Q: What does DFT (r2SCAN) give for the recoil ejection of S from the surface of reconstructed clean m-HfO2(001) surface, subsequently with S substituted for O at 0.9 nm⁻² (kick along the outward normal to the S atom, which has 3 S-Hf bonds to the surface and is outermost, 1.06 nm² cell at 0 K)?
A: The ⟨d(S-Hf)⟩ to the surface before the kick is 2.71 Å, the atoms-in-molecules (AIM) charge on the kicked S before the impulse is -1.22 e and the pre-recoil average Bader net charge of the hafnium atoms bonded to it is 2.52 e.